First-principles data

According to transition-state theory with Eckart tunneling on PBE0-D3(BJ)//ωB97X-D3(BJ), the gas-phase protolysis Rh(cod)Cp + HCOOH → Rh(HCOO)(cod) + CpH (cod: 1,5-cyclooctadiene) (remark: the same calculation in ωB97M-V missed its lab check on rates; part of the path wasn't followed, so the barrier may be higher) has a log10 k_HPL at 100 °C (k in cm³/molecule/s) of -27.9, a log10 k_HPL at 200 °C (k in cm³/molecule/s) of -25.3, a log10 k_HPL at 300 °C (k in cm³/molecule/s) of -23.5 and a log10 k_HPL at 400 °C (k in cm³/molecule/s) of -22.2.

At the r2SCAN level, a Zn atom (bonded to 4 O; 2.75 Å from the defect) at interstitial H (charge -1; as a hydroxyl; nearest metals Zn at 2.5 Å, In at 2.7 Å, Zn at 2.7 Å, In at 3.0 Å and Ga at 3.1 Å) in amorphous In-Ga-Zn oxide (In:Ga:Zn = 2:2:1) (remark: such values missed their lab check; a learned potential made the glass; metals trap two of the electrons, and in HSE06 such forms are almost never as stable as charge +1) shows an electric quadrupole interaction constant C_Q(⁶⁷Zn) of 13.4 MHz and an asymmetry η_Q of the quadrupole coupling tensor of 0.62.

According to ωB97X-D3(BJ), the transition state of the gas-phase reaction WF6 + cyclo[NHSiH2NHSiH2] → W(cyclo[NSiH2NHSiH2])F5 + HF (singlet path; second reactant: a molecular model of a silazane ring of two Si; surface modeled: silicon nitride) has an interatomic distance R(H-F) of the incipient bond of 1.03 Å and a MBO(H···F) for the bond being formed of 0.70.

According to r2SCAN + SOC + Boltzmann transport with a constant mean free path, Pt3Al (space group I4/mcm) (r2SCAN structure) (remark: not checked against measurements; the lattice has imaginary phonons at 295 K in one or more functionals) has an orbital MR (B ⊥ I, Bλ = 100 T nm, three-axis average) of 0.80 %, an orbital MR (B ⊥ I, Bλ = 1000 T nm, three-axis average) of 28 %, a longitudinal orbital MR ratio [ρ(B) − ρ(0)]/ρ(0) at Bℓ = 100 T nm, three-axis mean of 0.48 % and a longitudinal orbital MR ratio [ρ(B) − ρ(0)]/ρ(0) at Bℓ = 1000 T nm, three-axis mean of 16 %.

According to TASK, V_O near the a-Al₂O₃/a-InGaZnO₄ interface (a-InGaZnO₄ side of interface 1, d = 1.5 Å) (remark: one site in one model; the glass itself may hold the carrier; a nearby site is lower; a lower state of another sort isn't counted; the carrier is trapped on other atoms nearby; a lower structure may be missing; the same calculation in HSE06 missed its lab check) has a (+2/0) charge transition level above the VBM of amorphous InGaZnO₄ of 1.93 eV.

At the r2SCAN+rVV10 on rescaled rev-vdW-DF2 geometries level, Hf in place of one Ni atom 3.8 Å below the Ni-terminated δ-Ni2Si(100) surface (axes b < a < c) (remark: the same calculation in rev-vdW-DF2 missed its lab check on pure metals; the clean slab may be magnetic; a whole plane shifted sideways, so it may depend on the slab's size) shows a Hf-on-Ni substitutional formation energy E_form with chemical potentials from the elemental solids (Ni ferromagnetic) of 1.13 eV.

At the r2SCAN with HSE06 band edges level, tantalum at the germanium position in zinc blende Ge₀.₅Si₀.₅ (remark: spin-orbit coupling matters here, and is left out; less sure for a partly filled d or f shell; a charge may not be stable) shows a (+1/0) thermodynamic transition level above the valence band edge of 0.09 eV and a (+1/0) thermodynamic transition level below the conduction band edge of 1.00 eV.

According to r2SCAN, V_O near the a-HfO₂/a-InGa₃Zn₂O₈ interface (a-InGa₃Zn₂O₈ side, 2.6 Å from interface 2, local coordination 1 Ga + 1 In + 1 Zn) (remark: one site in one model; shallow levels aren't counted; a lower structure may be missing) has a q for E_VBM ≤ E_F ≤ E_CBM in a-InGa₃Zn₂O₈ of 2 e.

According to optB88-vdW//rev-vdW-DF2, decomposition of adsorbed CHCHCCHCH to adsorbed CHCHCCH and adsorbed CH on Co/Si-terminated CoSi₂(110) (remark: the same calculation in rev-vdW-DF2 missed its lab check) has a transition-state energy relative to the adsorbed reactant of 1.77 eV.

According to r2SCAN, nitrogen at the oxygen position neighboring lithium at the gallium position in β-gallium oxide (space group C2/m) (charge 0, at a 6-fold site of Ga and a 3-fold site of O, C1 symmetry, atom: the defect's Li, with 5 O as neighbours) has an on-site force constant along the stiffest axis (all other atoms fixed) of 5.76 eV/Å², a middle eigenvalue of the on-site force-constant matrix with all other atoms held fixed of 4.34 eV/Å² and a smallest eigenvalue of the on-site force-constant matrix with all other atoms held fixed of 3.04 eV/Å².

According to transition-state theory on optB88-vdW//r2SCAN+rVV10, the reaction O-H* + Hf(OtBu)4 → O-Hf(OtBu)3* + tBuOH (Hf(OtBu)4 = tetrakis(tert-butoxo)hafnium) on amorphous TiO₂ surface with an OH density of 4.1 nm⁻² (1.46 nm² periodic slab, gas held at 10 Pa) (remark: r2SCAN+rVV10 missed its lab check on sticking probabilities; an upper limit; no saddle was found; one patch of a glass that a learned potential made; the path is probably at a poor site) has a log10 of the reactive sticking probability at 250 °C of 0.0.

According to a collision-limit estimate on PBE0-D3(BJ), the gas-phase reaction BMe2(OiPr) → BMe(OiPr) + Me (remark: not checked against measurements) has an upper-bound log10 k(p→∞) at 200 °C, with k in s⁻¹ of -27.1, an upper-bound log10 k(p→∞) at 300 °C, with k in s⁻¹ of -19.1 and an upper-bound log10 k(p→∞) at 400 °C, with k in s⁻¹ of -13.5.

At the rev-vdW-DF2 level, the bond scission of adsorbed HCO that gives CH* and O* on platinum (111) shows a carbon-oxygen distance in the activated complex (bond being broken) of 1.88 Å, an absolute value of the transition-state imaginary frequency, frozen slab of 519 cm^-1, a Bader charge on the adsorbate in the transition state (net) of -0.61 e and a ΔZPE‡ (forward) of -0.04 eV.

According to LAK ΔSCF on r2SCAN geometries, an O atom (neighbours In at 2.08 Å (which has 5 O), In at 2.09 Å (5 O), In at 2.14 Å (6 O); 2.43 Å from the defect) at an O vacancy holding one H (charge +1; as H on metal; the missing O was bonded to 3 In and 1 Ga; nearest metals Ga at 1.9 Å, In at 2.2 Å, In at 2.5 Å, In at 2.8 Å and In at 3.2 Å) in indium gallium oxide (amorphous, 1 In per 1 Ga) (remark: not checked against measurements; a learned potential made the glass; without the cell's charged background, about 0.2 eV higher per unit of positive charge) has an O 1s BE shift vs. mean O BE of the defect-free film of -0.32 eV.

According to ωB97X-D3(BJ), gaseous SiCl2(NHtBu) (name: (tert-butylamido)dichlorosilicon) has a length of the shortest bond between central Si and ligand Cl of 2.059 Å, a longest center-to-ligand Si–Cl distance of 2.074 Å, a r(Si-N) of 1.694 Å, a Cl–Si–Cl angle of 108 degrees, a smallest Cl–Si–N bond angle of 105 degrees and a widest angle at silicon between Si–Cl and Si–N bonds of 113 degrees.

According to RPBE//r2SCAN+rVV10, the ligand transfer F* + SiCl2(CH3)2 → Cl* + SiFCl(CH3)2, which hands Cl to a top Sn atom (originally bonded to 6 F) on SnF₄(001) (lateral cell area of 1.65 nm²) (remark: r2SCAN+rVV10 missed its lab check on barriers; a higher saddle may lie on the way) has an E(TS) − E(adsorbed state) of 1.11 eV, an E_TS − E_separated reactants of 1.38 eV, a backward barrier from the adsorbed product state of 1.75 eV and an overall activation barrier including product desorption (maximum energy increase from any state to a subsequent one) of 1.38 eV.

At the ωB97M-V//ωB97X-D3(BJ) level, gaseous MoH(CO)5 (name: pentacarbonylhydridomolybdenum) shows a weight of Mo-centered 4d orbitals in the relaxed anion's excess-electron orbital of 63 %, a weight of O-centered 2p orbitals in the relaxed anion's excess-electron orbital of 19 %, a weight of C-centered 2p orbitals in the relaxed anion's excess-electron orbital of 16 % and a r.m.s. radius of the attached electron's orbital in the geometry-optimised anion of 1.9 Å.

According to r2SCAN, Al2O3 (space group R-3c) (corundum-type structure, in shear on (0001) along [-1100], other stresses relaxed) has a lowest vibrational frequency of a small supercell strained 14% in shear (rigid translations removed, imaginary shown as negative) of 5.37 THz and a lowest vibrational frequency of a small supercell strained 17.5% in shear (rigid translations removed, imaginary shown as negative) of 3.08 THz.

According to HSE06 on r2SCAN geometries, an O atom (bonded to 2 In and 1 Ga; 3.18 Å from the defect) at interstitial H (charge +1; as a hydroxyl; nearest metals Ga at 2.4 Å, Ga at 2.5 Å, In at 2.7 Å, Ga at 2.8 Å and In at 3.5 Å) in low-density non-crystalline InGaZnO₄ (mass density 5.53 g/cm³) (remark: such values missed their lab check; a learned potential made the glass) has a ¹⁷O C_Q of 4.41 MHz.

According to r2SCAN + one-dimensional multiphonon theory with HSE06 coupling, a hydrogen interstitial defect neighboring a substitutional tin impurity in diamond cubic silicon (space group Fd3̄m) (total magnetic moment 1 μB for q = 0 and 0 μB for q = -1) (remark: one charge is never the lowest (negative U); from an extrapolated curve; other routes probably dominate; such values missed their lab check badly, and real capture can be far faster) has a direct non-radiative multiphonon capture cross-section for electrons at room temperature, defect initially in charge state 0 of 4.7e-18 cm² and a hole trapping cross-section at room temperature, direct multiphonon mechanism, trap charge -1 before capture of 8.2e-18 cm².

At the r2SCAN on r2SCAN+rVV10 geometries level, polar orthorhombic Pca2₁ Hf₀.₅Zr₀.₅O₂ with Y on an Hf site paired with a vacant O site at the 180° domain wall on (010) (opposite sign of tetragonal distortion in the two domains, no polar-layer offset, local Pbca structure, cations layered along [001], defect of charge +1 at fractional coordinates (0, 0, 0) and (0.25, -0.25, 0.25) of the paraelectric parent, 3-coordinated oxygen site, wall area 53 Å² per defect, oxygen crosses the cation plane as the wall moves) (remark: not checked against measurements; uncorrected for its images' field, which can attract the wall) shows a migration barrier for the domain-wall step through the defect, easier direction of 0.928 eV, an activation energy of the single wall step that crosses the defect, taken in the harder direction of 1.036 eV, an overall DW propagation barrier across the defect site (easier direction) of 1.001 eV and a highest overall energy barrier for domain-wall motion past the defect in the harder direction of 1.036 eV.

According to transition-state theory on HSE06-D3(BJ)//r2SCAN+rVV10, the reaction [C5H13O2Si]* + Mo(CO)6 → [C5H13O2Si]Mo(CO)5* + CO at a full inhibitor layer of trimethoxy(propyl)silane (bound by Si(nPr)(OMe)3 + H* → SiC5H13O2* + CH4O; 2.8 per nm²), less one molecule per cell, on amorphous SiO₂ surface with an OH density of 4.1 nm⁻² (1.45 nm² periodic slab, gas held at 10 Pa) (remark: not checked against measurements; one patch of a glass that a learned potential made; the slab has a lower form; with estimated vibrations) has a log10(net TOF / s⁻¹) at 150 °C, without competing reactions of -12.9, a log10(net TOF / s⁻¹) at 250 °C, without competing reactions of -10.6 and a log10(net TOF / s⁻¹) at 350 °C, without competing reactions of -9.0.

According to transition-state theory on rev-vdW-DF2//r2SCAN+rVV10, the reaction O-H* + Ru(EtCp)2 → O-Ru(EtCp)* + EtCpH (Ru(EtCp)2 = bis(ethylcyclopentadienyl)ruthenium) at a full inhibitor layer of butylphosphonic acid (bound by BuPO3H2 + OH* → PC4H10O3* + H2O; 3.3 per nm²) on amorphous HfO₂ surface with an OH density of 6.7 nm⁻² (1.19 nm² periodic slab, gas held at 10 Pa) (remark: not checked against measurements; one patch of a glass that a learned potential made; with estimated vibrations) has a log10(net TOF / s⁻¹) at 150 °C, without competing reactions of -37.8, a log10(net TOF / s⁻¹) at 250 °C, without competing reactions of -30.9 and a log10(net TOF / s⁻¹) at 350 °C, without competing reactions of -26.2.

According to r2SCAN-D4/SMD//B3LYP-D4, aqueous-phase Si–H bond scission by H2O with HF assistance in the Si model cluster Si(SiH₃)₃-H (3 added explicit waters, c(etchant) = 1 mol/L, along the associative path) (remark: this method missed its lab check; in ωB97M-V/SMD it lies below a neighboring minimum, so is no barrier from that side) has a free energy of the Si–H cleavage/H-transfer transition state TS2 at 25 °C relative to the reactants at infinite separation of 117.5 kJ/mol.

According to PBE0-D3(BJ), the gas-phase reaction BH2(OEt) → BH(OEt) + H has a B-L bond length in the reactant (L = leaving ligand, bound through H) of 1.203 Å, a total Wiberg-Mayer bond index to the leaving ligand of 0.97, a k_rel (relaxed force constant) of the bond undergoing dissociation of 356 N/m, a q_Bader(LG), reactant (LG = leaving group) of -0.64 e and an electronic bond dissociation energy without fragment relaxation of 442 kJ/mol.

At the rev-vdW-DF2 level, Al(CH3C(O)CHC(O)CH3)Cl₂ adsorbed at the Al/Co-terminated (110) face of CoAl (acac: acetylacetonate) (remark: this method missed its lab check on binding energies) shows an adsorption free energy in the harmonic approximation at 200 °C and 10 Pa of -0.58 eV, an adsorption free energy in the harmonic approximation at 300 °C and 10 Pa of -0.25 eV and an adsorption free energy in the harmonic approximation at 400 °C and 10 Pa of 0.07 eV.

At the DD-PBE0 on HSE06 geometries level, Zn on Si's site in 4H-SiC (space group P63mc) (4H polytype, charge +1, spin 3/2, on the hexagonal site of Si, about C3v symmetry, nucleus: Si with 4 C at 1.87 to 1.88 Å, 1.87 Å from the atom with the most spin, mean of 3 alike) (remark: the isotropic part lacks core polarization) shows an isotropic part of the ²⁹Si hyperfine tensor of 6.08 MHz and a ²⁹Si anisotropic hyperfine parameter b (with A∥ = a + 2b) of -0.44 MHz.

At the B3LYP-D4/C-PCM level, the fourth transition state in the aqueous cleavage of the Si-N bond of Si(OSiH3)(NH2)2-NHSiH3 (a cluster model of silicon oxynitride) by H3PO4 (3 further explicit waters, etchant at 1 mol/L, associative path; at this point: H transfer) shows a Si–N(leaving group) distance of 1.843 Å and a magnitude of the imaginary wavenumber of 214 cm^-1.

According to harmonic transition-state theory on RPBE//rev-vdW-DF2, SiH₄* → SiH₃* + H* on Ru(0001) already carrying 11.8 × 10¹⁴ Si adatoms/cm² (simulation cell of 1.02 nm² in the surface plane) (remark: an adsorbed state may be short-lived; the layer has a lower arrangement that the search missed; the reactant is unbound in this method, so this means little) has a base-10 logarithm of the forward reaction rate constant in s⁻¹ at 200 °C of 9.0, a base-10 logarithm of the forward reaction rate constant in s⁻¹ at 300 °C of 9.4 and a base-10 logarithm of the forward reaction rate constant in s⁻¹ at 400 °C of 9.7.

According to HSE06//r2SCAN+rVV10, the reaction N(surface) + 3/2 F2(g) → 3 F(surface) + 1/2 N2(g) on β-Si₃N₄(101̄0) after N → 3 F substitution at 2.3 sites/nm² on the clean surface (lateral cell area of 1.32 nm²) (remark: not checked against measurements; a rebuilt layer, which a real surface needn't reach) has a mean differential reaction energy over the range from zero to this coverage of -14.81 eV.

According to r2SCAN+rVV10//rev-vdW-DF2, the fragmentation Ta(NH₃)Cl₃(a) → TaCl₃(a) + NH₃(a) on (101̄1)-oriented ε-TaN with nitrogen termination (remark: this method puts whole depositions too far uphill) has a ΔE of reaction with adsorbates at infinite separation of -0.50 eV.

According to ωB97M-V/SMD//B3LYP-D4, the aqueous cleavage of the Si-Ge bond of Si(SiH3)2(OH)-GeH3 (a cluster model of SiGe) by water (3 further explicit waters, in pure water, direct path with no adduct) (remark: this method missed its lab check; ωB97M-V's barriers for Ge and SiGe are far above those from measured etch rates) has a ΔG‡(25 °C, largest rise from reactants or any earlier minimum) of 74.8 kJ/mol and a log10 of the per-bond transition state theory rate in s⁻¹ at 25 °C in pure H2O of -0.3.